Calculated properties

formula; case; functional; remark; net spin on the atom (in its Voronoi cell) [electrons]
baddeleyite-type HfO2; substitutional magnesium impurity at the hafnium site neighboring a substitutional sulfur impurity at the oxygen site, charge -1, spin 1/2, on the O site with 3 Hf at a mean 2.08 Å, about C1 symmetry, nucleus: Hf with 6 O at 2.09 to 2.22 Å and 1 S at 2.47 Å, 2.47 Å from the atom with the most spin; PBEsol on HSE06 geometries; this charge is never the stable one; 0.005
4H-SiC; substitutional chlorine impurity at the carbon site neighboring a substitutional phosphorus impurity at the silicon site, 4H polytype, charge -1, spin 1/2, on the hexagonal site of C and the quasi-cubic site of Si, about C1 symmetry, nucleus: Si with 4 C at 1.88 to 1.89 Å, 2.68 Å from the atom with the most spin; PBEsol on HSE06 geometries; -; 0.053